DFT results

GGA-PBEsol predicts that O-doped Σ3 (112)[1-10] symmetric tilt grain boundary of fcc Ir (one solute per 0.72 nm² of boundary area) (remark: the same calculation in r2SCAN missed its lab check) has a solute binding energy at the most stable site relative to a substitutional site in bulk Ir, negative if bound of -0.87 eV.